a mean-field microkinetic model on RPBE//rev-vdW-DF2 (worse than guessing on published processes) predicts that thermal Mo ALD on Mo(110) (Mo(acac)3 + CH3CH2OH) (doses: 10 Pa for 2 s then 100 Pa for 10 s, with 5 s purges, acac: acetylacetonate) (remark: this model missed its lab check; the precursor already loosens a ligand as it lands; the model has no sink for the precursor's carbon, so any that stays limits growth; no growth of Mo, with solid C favoured; that may be false, as this functional puts deposition too far uphill) has a net per-cycle Mo growth at 400 °C of 0.00 atoms/nm².